Relaxed structures from a DFT study of Mn on Si's site at the Lomer edge dislocation in Si (Fd-3m)

They can include metastable forms and reference structures, such as a clean host or a free molecule. Learned potentials proposed many of the starting structures, and made any amorphous part.

The defect in the dipole's cell (MnSi559, net moment 3 μB), relaxed in r2SCAN:
560
Lattice="19.118 -19.3038 -1.9265 19.1181 19.3038 1.9234 0 0 15.3992" pbc="T T T"
Si 19.189 -17.249 -0.002
Si 21.208 -15.867 -0.003
Si 17.38 -15.842 -0.002
Si 15.891 -11.675 0.001
Si 19.622 -11.742 -0.003
Si 23.465 -11.735 -0.003
Si 12.126 -11.548 0.003
Si 25.446 -10.371 -0.003
Si 10.199 -10.283 0.002
Si 14.051 -10.287 0.001
Si 17.781 -10.316 -0.001
Si 21.546 -10.349 -0.003
Si 8.273 -6.471 -0.003
Si 12.114 -6.47 -0.004
Si 15.824 -6.308 -0.005
Si 19.529 -6.193 -0.002
Si 23.395 -6.169 -0.003
Si 27.351 -6.035 -0.003
Si 31.273 -6.032 -0.003
Si 10.193 -5.236 -0.002
Si 6.49 -5.022 -0.003
Si 13.896 -5.02 -0.003
Si 17.577 -4.815 -0.004
Si 21.394 -4.806 -0.003
Si 25.287 -4.743 -0.003
Si 33.331 -4.73 -0.005
Si 29.311 -4.568 -0.003
Si 9 -1.241 -0.002
Si 11.383 -1.24 -0.002
Si 5.403 -0.763 -0.002
Si 14.98 -0.761 -0.003
Si 1.527 -0.705 -0.003
Si 18.855 -0.706 -0.004
Si 22.73 -0.664 -0.006
Si 35.884 -0.653 -0.009
Si 26.658 -0.569 0.016
Si 31.932 -0.48 -0.024
Si 18.845 -18.594 1.924
Si 17.575 -14.486 1.923
Si 21.39 -14.497 1.922
Si 19.527 -13.108 1.923
Si 23.392 -13.137 1.922
Si 15.825 -12.989 1.925
Si 10.194 -9.004 1.926
Si 14.051 -9 1.923
Si 17.782 -8.98 1.924
Si 21.548 -8.957 1.921
Si 25.448 -8.936 1.922
Si 29.313 -8.927 1.922
Si 8.262 -7.742 1.924
Si 12.126 -7.74 1.924
Si 15.895 -7.615 1.923
Si 19.627 -7.56 1.923
Si 23.467 -7.572 1.921
Si 27.375 -7.485 1.921
Si 10.192 -3.99 1.922
Si 6.58 -3.719 1.922
Si 13.804 -3.717 1.922
Si 17.389 -3.457 1.921
Si 21.217 -3.433 1.921
Si 25.156 -3.353 1.927
Si 33.446 -3.32 1.911
Si 29.311 -3.108 1.923
Si 8.503 -2.475 1.922
Si 11.881 -2.475 1.923
Si 4.981 -2.097 1.923
Si 15.402 -2.095 1.922
Si 19.199 -2.051 1.922
Si 23.059 -2.018 1.922
Si 35.558 -2.01 1.917
Si 27.053 -1.916 1.935
Si 31.549 -1.859 1.905
Si 7.935 1.896 1.924
Si 12.45 1.896 1.923
Si 3.931 2.022 1.924
Si 16.454 2.023 1.923
Si 20.313 2.054 1.923
Si 24.108 2.094 1.926
Si 34.509 2.104 1.923
Si 27.615 2.472 1.947
Si 31.003 2.465 1.936
Si 10.193 3.111 1.923
Si 6.039 3.343 1.923
Si 14.347 3.343 1.924
Si 18.296 3.437 1.923
Si 22.123 3.458 1.924
Si 25.7 3.72 1.929
Si 32.914 3.73 1.922
Si 8.256 7.482 1.923
Si 12.133 7.483 1.923
Si 16.042 7.57 1.923
Si 19.888 7.562 1.921
Si 23.625 7.62 1.921
Si 27.405 7.734 1.906
Si 10.194 8.926 1.923
Si 14.06 8.935 1.923
Si 17.961 8.956 1.922
Si 21.733 8.983 1.921
Si 25.475 8.996 1.915
Si 23.684 12.99 1.917
Si 16.107 13.144 1.923
Si 19.974 13.111 1.922
Si 18.109 14.501 1.922
Si 21.929 14.485 1.92
Si 29.312 3.968 2.053
Si 19.195 -17.249 3.848
Si 21.212 -15.867 3.848
Si 17.386 -15.842 3.848
Si 15.893 -11.676 3.849
Si 19.625 -11.74 3.847
Si 23.466 -11.734 3.847
Si 12.133 -11.541 3.849
Si 25.447 -10.371 3.847
Si 10.194 -10.286 3.849
Si 14.056 -10.281 3.849
Si 17.783 -10.316 3.848
Si 21.548 -10.348 3.847
Si 8.271 -6.467 3.849
Si 12.115 -6.465 3.848
Si 15.826 -6.304 3.848
Si 19.53 -6.192 3.847
Si 23.391 -6.173 3.848
Si 27.35 -6.038 3.847
Si 31.274 -6.035 3.846
Si 10.192 -5.234 3.848
Si 6.488 -5.019 3.848
Si 13.898 -5.016 3.848
Si 17.579 -4.811 3.847
Si 21.395 -4.805 3.846
Si 25.283 -4.75 3.849
Si 33.33 -4.729 3.838
Si 29.312 -4.574 3.845
Si 9.001 -1.243 3.848
Si 11.383 -1.242 3.849
Si 5.407 -0.765 3.849
Si 14.977 -0.763 3.848
Si 1.536 -0.711 3.849
Si 18.849 -0.709 3.848
Si 22.722 -0.669 3.849
Si 35.899 -0.665 3.847
Si 7.543 0.545 3.849
Si 12.842 0.546 3.849
Si 3.6 0.668 3.849
Si 16.785 0.67 3.848
Si 20.659 0.711 3.848
Si 34.092 0.768 3.847
Si 10.194 4.572 3.849
Si 6.167 4.74 3.848
Si 14.221 4.741 3.849
Si 18.115 4.809 3.848
Si 21.931 4.817 3.848
Si 33.017 5.027 3.848
Si 8.23 6.035 3.849
Si 12.157 6.036 3.849
Si 16.113 6.169 3.849
Si 19.979 6.197 3.849
Si 23.683 6.312 3.849
Si 27.39 6.481 3.848
Si 17.957 10.349 3.847
Si 21.727 10.321 3.846
Si 25.463 10.29 3.839
Si 14.059 10.371 3.848
Si 16.038 11.737 3.846
Si 19.881 11.742 3.847
Si 23.619 11.679 3.843
Si 12.131 11.821 3.847
Si 22.113 15.844 3.845
Si 18.282 15.875 3.845
Si 20.303 17.253 3.845
Si 26.66 -0.559 3.853
Si 31.962 -0.552 3.853
Si 24.531 0.762 3.851
Si 28.12 1.226 3.857
Si 30.506 1.23 3.856
Si 25.611 5.026 3.85
Si 29.315 5.263 3.908
Si 31.241 6.483 3.852
Si 18.845 -18.593 5.773
Si 17.575 -14.485 5.773
Si 21.39 -14.496 5.773
Si 19.527 -13.107 5.773
Si 23.392 -13.136 5.772
Si 15.825 -12.989 5.773
Si 10.194 -9.003 5.771
Si 14.051 -9 5.774
Si 17.782 -8.979 5.773
Si 21.547 -8.959 5.773
Si 25.448 -8.936 5.773
Si 29.313 -8.927 5.773
Si 8.261 -7.741 5.773
Si 12.126 -7.739 5.772
Si 15.895 -7.615 5.774
Si 19.627 -7.559 5.773
Si 23.465 -7.575 5.773
Si 27.375 -7.485 5.773
Si 10.192 -3.99 5.774
Si 6.581 -3.72 5.775
Si 13.804 -3.718 5.774
Si 17.388 -3.458 5.774
Si 21.214 -3.437 5.773
Si 25.158 -3.352 5.772
Si 33.463 -3.346 5.773
Si 29.312 -3.118 5.772
Si 8.504 -2.476 5.774
Si 11.881 -2.475 5.774
Si 4.984 -2.098 5.775
Si 15.401 -2.095 5.774
Si 19.198 -2.052 5.774
Si 23.055 -2.024 5.773
Si 35.566 -2.019 5.772
Si 27.054 -1.91 5.773
Si 31.567 -1.906 5.773
Si 7.937 1.896 5.774
Si 12.449 1.896 5.774
Si 3.934 2.022 5.774
Si 16.452 2.023 5.773
Si 20.31 2.055 5.773
Si 24.106 2.099 5.773
Si 34.517 2.1 5.772
Si 27.62 2.469 5.772
Si 31.006 2.474 5.773
Si 10.193 3.111 5.774
Si 6.041 3.343 5.774
Si 14.345 3.344 5.774
Si 18.293 3.439 5.773
Si 22.119 3.461 5.773
Si 25.704 3.721 5.772
Si 32.923 3.726 5.772
Si 29.312 3.979 5.774
Si 8.257 7.483 5.774
Si 12.132 7.484 5.774
Si 16.039 7.572 5.774
Si 19.88 7.566 5.774
Si 23.614 7.627 5.772
Si 27.375 7.761 5.771
Si 10.194 8.926 5.774
Si 14.058 8.936 5.774
Si 17.955 8.961 5.774
Si 21.724 8.988 5.773
Si 25.453 9.02 5.772
Si 23.683 12.991 5.771
Si 16.106 13.144 5.768
Si 19.974 13.111 5.772
Si 18.109 14.502 5.771
Si 21.928 14.486 5.771
Si 29.315 5.263 7.641
Si 19.189 -17.249 7.698
Si 21.208 -15.867 7.698
Si 17.38 -15.841 7.698
Si 15.891 -11.675 7.696
Si 19.621 -11.742 7.699
Si 23.465 -11.735 7.698
Si 12.125 -11.548 7.695
Si 25.446 -10.371 7.698
Si 10.198 -10.283 7.694
Si 14.05 -10.287 7.696
Si 17.781 -10.316 7.697
Si 21.546 -10.349 7.698
Si 8.273 -6.471 7.701
Si 12.114 -6.469 7.7
Si 15.824 -6.308 7.702
Si 19.529 -6.192 7.699
Si 23.391 -6.173 7.697
Si 27.35 -6.038 7.698
Si 31.274 -6.034 7.699
Si 10.193 -5.236 7.7
Si 6.49 -5.021 7.701
Si 13.896 -5.019 7.7
Si 17.577 -4.814 7.7
Si 21.394 -4.805 7.699
Si 25.283 -4.75 7.695
Si 33.329 -4.728 7.707
Si 29.312 -4.574 7.7
Si 9.001 -1.242 7.699
Si 11.383 -1.241 7.699
Si 5.407 -0.764 7.7
Si 14.977 -0.762 7.698
Si 1.536 -0.709 7.7
Si 18.85 -0.708 7.698
Si 22.722 -0.668 7.697
Si 35.898 -0.665 7.697
Si 26.66 -0.558 7.692
Si 31.962 -0.552 7.693
Si 7.542 0.546 7.699
Si 12.842 0.547 7.699
Si 3.599 0.669 7.7
Si 16.786 0.67 7.698
Si 20.659 0.711 7.697
Si 24.531 0.762 7.695
Si 34.091 0.768 7.696
Si 28.12 1.226 7.687
Si 30.506 1.231 7.69
Si 10.194 4.572 7.699
Si 6.167 4.741 7.699
Si 14.22 4.741 7.699
Si 18.115 4.809 7.699
Si 21.932 4.817 7.698
Si 25.611 5.026 7.694
Si 33.017 5.027 7.696
Si 8.23 6.035 7.699
Si 12.157 6.036 7.699
Si 16.112 6.169 7.699
Si 19.979 6.197 7.698
Si 23.683 6.312 7.696
Si 27.389 6.482 7.694
Si 31.241 6.483 7.692
Si 21.726 10.323 7.699
Si 25.461 10.293 7.704
Si 14.059 10.372 7.699
Si 17.954 10.354 7.7
Si 16.033 11.745 7.7
Si 19.879 11.745 7.699
Si 23.617 11.682 7.701
Si 12.132 11.822 7.699
Si 22.117 15.841 7.699
Si 18.289 15.869 7.699
Si 20.308 17.249 7.698
Si 29.312 3.969 9.497
Si 18.831 -18.59 9.624
Si 17.568 -14.487 9.624
Si 21.386 -14.497 9.624
Si 19.523 -13.11 9.624
Si 23.39 -13.138 9.623
Si 15.828 -12.986 9.621
Si 10.196 -9.013 9.626
Si 14.045 -9.014 9.628
Si 17.781 -8.981 9.623
Si 21.548 -8.957 9.623
Si 25.448 -8.936 9.623
Si 29.313 -8.927 9.623
Si 8.265 -7.748 9.625
Si 12.126 -7.746 9.625
Si 15.889 -7.624 9.626
Si 19.626 -7.561 9.623
Si 23.466 -7.572 9.623
Si 27.375 -7.485 9.623
Si 10.192 -3.989 9.624
Si 6.581 -3.719 9.625
Si 13.804 -3.717 9.624
Si 17.389 -3.456 9.624
Si 21.217 -3.433 9.624
Si 25.156 -3.353 9.618
Si 33.445 -3.319 9.634
Si 29.311 -3.108 9.622
Si 8.503 -2.474 9.624
Si 11.881 -2.474 9.624
Si 4.982 -2.097 9.625
Si 15.402 -2.095 9.623
Si 19.2 -2.05 9.624
Si 23.059 -2.018 9.623
Si 35.557 -2.009 9.627
Si 27.053 -1.916 9.61
Si 31.548 -1.858 9.641
Si 7.935 1.896 9.624
Si 12.45 1.897 9.624
Si 3.931 2.022 9.624
Si 16.454 2.023 9.623
Si 20.313 2.055 9.623
Si 24.108 2.095 9.62
Si 34.509 2.105 9.62
Si 27.615 2.473 9.596
Si 31.003 2.466 9.611
Si 10.193 3.111 9.624
Si 6.039 3.343 9.624
Si 14.347 3.344 9.624
Si 18.296 3.438 9.624
Si 22.123 3.459 9.623
Si 25.7 3.721 9.616
Si 32.914 3.73 9.623
Si 8.256 7.483 9.624
Si 12.133 7.484 9.624
Si 16.042 7.571 9.624
Si 19.887 7.564 9.624
Si 23.624 7.621 9.624
Si 27.402 7.738 9.633
Si 10.195 8.926 9.624
Si 14.06 8.935 9.624
Si 17.959 8.959 9.624
Si 21.732 8.984 9.624
Si 25.472 8.999 9.628
Si 23.683 12.991 9.628
Si 16.106 13.145 9.63
Si 19.974 13.112 9.626
Si 18.109 14.503 9.627
Si 21.928 14.486 9.627
Si 29.392 5.127 11.418
Si 19.129 -17.237 11.548
Si 21.174 -15.866 11.547
Si 17.298 -15.833 11.548
Si 15.892 -11.678 11.548
Si 19.622 -11.741 11.548
Si 23.465 -11.734 11.547
Si 12.111 -11.583 11.548
Si 25.447 -10.371 11.547
Si 10.197 -10.3 11.548
Si 14.035 -10.309 11.548
Si 17.78 -10.316 11.548
Si 21.546 -10.348 11.547
Si 8.273 -6.471 11.549
Si 12.115 -6.469 11.548
Si 15.824 -6.308 11.548
Si 19.529 -6.193 11.547
Si 23.394 -6.169 11.548
Si 27.35 -6.035 11.547
Si 31.273 -6.032 11.548
Si 10.193 -5.236 11.548
Si 6.49 -5.021 11.549
Si 13.897 -5.019 11.548
Si 17.577 -4.814 11.547
Si 21.394 -4.806 11.547
Si 25.287 -4.743 11.547
Si 29.311 -4.568 11.548
Si 9.001 -1.24 11.548
Si 11.384 -1.24 11.549
Si 14.98 -0.761 11.549
Si 18.855 -0.706 11.549
Si 26.659 -0.569 11.529
Si 7.54 0.546 11.549
Si 12.844 0.547 11.548
Si 3.593 0.669 11.549
Si 16.791 0.67 11.548
Si 20.668 0.711 11.547
Si 24.549 0.76 11.542
Si 28.132 1.202 11.486
Si 10.194 4.573 11.549
Si 6.165 4.741 11.549
Si 14.225 4.741 11.549
Si 18.125 4.808 11.549
Si 21.951 4.815 11.549
Si 25.644 5.03 11.536
Si 33.021 5.034 11.548
Si 8.23 6.035 11.549
Si 12.159 6.035 11.549
Si 16.119 6.167 11.549
Si 19.992 6.194 11.549
Si 23.703 6.307 11.548
Si 27.475 6.417 11.538
Si 31.236 6.466 11.533
Si 17.958 10.349 11.55
Si 21.729 10.32 11.549
Si 14.059 10.371 11.55
Si 19.882 11.742 11.549
Si 33.331 -4.73 11.55
Si 5.403 -0.762 11.55
Si 1.527 -0.704 11.552
Si 22.73 -0.663 11.551
Si 35.884 -0.653 11.552
Si 31.931 -0.479 11.57
Si 34.072 0.78 11.55
Si 30.488 1.342 11.598
Si 25.469 10.279 11.555
Si 16.038 11.737 11.551
Si 23.624 11.671 11.552
Si 12.131 11.822 11.55
Si 22.112 15.846 11.55
Si 18.282 15.876 11.552
Si 20.302 17.254 11.55
Si 18.831 -18.59 13.472
Si 17.569 -14.487 13.471
Si 21.386 -14.497 13.471
Si 19.524 -13.11 13.471
Si 23.39 -13.138 13.471
Si 15.829 -12.986 13.475
Si 10.196 -9.013 13.47
Si 14.045 -9.014 13.468
Si 17.781 -8.981 13.473
Si 21.548 -8.957 13.472
Si 25.448 -8.935 13.472
Si 29.313 -8.927 13.472
Si 8.265 -7.748 13.472
Si 12.126 -7.746 13.471
Si 15.889 -7.624 13.47
Si 19.626 -7.561 13.472
Si 23.466 -7.572 13.472
Si 27.375 -7.484 13.472
Si 10.193 -3.99 13.473
Si 6.581 -3.719 13.473
Si 13.804 -3.718 13.473
Si 17.389 -3.457 13.472
Si 21.217 -3.436 13.472
Si 25.164 -3.343 13.472
Si 33.451 -3.326 13.472
Si 29.314 -3.103 13.472
Si 8.504 -2.475 13.473
Si 11.881 -2.474 13.473
Si 4.982 -2.098 13.474
Si 15.402 -2.096 13.472
Si 19.2 -2.053 13.472
Si 23.059 -2.022 13.472
Si 35.56 -2.014 13.471
Si 27.061 -1.896 13.472
Si 31.559 -1.867 13.472
Si 7.928 1.897 13.473
Si 12.456 1.898 13.473
Si 3.908 2.025 13.474
Si 16.474 2.025 13.473
Si 20.361 2.059 13.473
Si 24.218 2.109 13.472
Si 34.372 2.139 13.472
Si 27.688 2.323 13.472
Si 30.6 2.81 13.476
Si 10.192 3.112 13.473
Si 6.027 3.343 13.473
Si 14.357 3.344 13.473
Si 18.324 3.438 13.473
Si 22.189 3.461 13.472
Si 25.843 3.75 13.471
Si 32.736 3.761 13.472
Mn 28.765 4.33 13.476
Si 8.257 7.483 13.474
Si 12.133 7.484 13.474
Si 16.043 7.57 13.474
Si 19.889 7.562 13.473
Si 23.625 7.619 13.472
Si 27.416 7.696 13.47
Si 10.195 8.926 13.474
Si 14.061 8.935 13.474
Si 17.962 8.956 13.474
Si 21.734 8.982 13.472
Si 25.489 8.975 13.472
Si 23.683 12.991 13.472
Si 16.107 13.144 13.475
Si 19.975 13.111 13.473
Si 18.109 14.501 13.474
Si 21.929 14.485 13.473
Si 30.488 1.34 15.349
Si 7.539 0.546 15.398
Si 12.844 0.547 15.398
Si 3.593 0.669 15.398
Si 16.791 0.67 15.397
Si 20.668 0.711 15.398
Si 24.548 0.76 15.403
Si 34.072 0.78 15.393
Si 10.195 4.573 15.398
Si 6.165 4.74 15.398
Si 14.225 4.741 15.398
Si 18.126 4.808 15.397
Si 21.952 4.813 15.396
Si 25.644 5.028 15.407
Si 33.022 5.034 15.396
Si 8.23 6.034 15.398
Si 12.159 6.035 15.398
Si 16.119 6.167 15.397
Si 19.993 6.192 15.396
Si 23.704 6.306 15.395
Si 27.478 6.411 15.399
Si 31.238 6.467 15.41
Si 17.957 10.35 15.398
Si 21.729 10.32 15.396
Si 25.469 10.278 15.389
Si 14.059 10.371 15.398
Si 16.037 11.738 15.398
Si 19.882 11.742 15.397
Si 23.624 11.671 15.393
Si 12.131 11.823 15.398
Si 22.114 15.844 15.397
Si 18.284 15.873 15.398
Si 20.303 17.251 15.397
Si 28.133 1.201 15.457
Si 29.399 5.124 15.531
